LiFeBr2I2 (space group C2), -1.5% biaxial strain in the (001) plane by PBEsol => largest spin moment on one atom 3.564 μB, energy relative to the unstrained cell 0.768 meV/atom, mean in-plane stress, positive in tension -0.254 GPa
NiCO5 (space group P1), spins up-down-up-down by HSE06 => largest spin moment on one atom 1.616 μB, energy relative to the parallel start 0.447 meV per Ni atom